amorphous SiO<sub>2</sub> with 4.1 OH/nm², tetrakis(dimethylamido)hafnium adsorbed on a full inhibitor layer of (3-aminopropyl)triethoxysilane (bound by APTES + H* → SiC7H18NO2* + C2H6O; 1.4 per nm²), 1.45 nm² cell; transition-state theory on optB88-vdW//r2SCAN+rVV10 (remark: not checked against measurements; one patch of a glass that a learned potential made; the slab has a lower form; with estimated vibrations); Arrhenius activation energy for molecular desorption (250 °C) 0.85 eV; log10 of the first-order rate constant for molecular desorption in s⁻¹ at 150 °C 8.9; log10 of the first-order rate constant for molecular desorption in s⁻¹ at 250 °C 10.9; log10 of the first-order rate constant for molecular desorption in s⁻¹ at 350 °C 12.2
a-Si<sub>3</sub>N<sub>4</sub> with 4.3 NH<sub>2</sub>/nm² and 4.3 NH/nm², tris(acetylacetonato)ruthenium adsorbed on a full inhibitor layer of acetic acid (bound by AcOH + NH2* → C2H3O2* + NH3; 4.3 per nm²), 1.16 nm² cell; transition-state theory on r2SCAN+rVV10 (remark: not checked against measurements; crowded by its periodic images; one patch of a glass that a learned potential made; the slab has a lower form; with estimated vibrations); Arrhenius activation energy for molecular desorption (250 °C) 0.86 eV; log10 of the desorption prefactor of the molecularly adsorbed species in s⁻¹ at 250 °C 19.3; log10 of the first-order rate constant for molecular desorption in s⁻¹ at 150 °C 9.0; log10 of the first-order rate constant for molecular desorption in s⁻¹ at 250 °C 11.0; log10 of the first-order rate constant for molecular desorption in s⁻¹ at 350 °C 12.3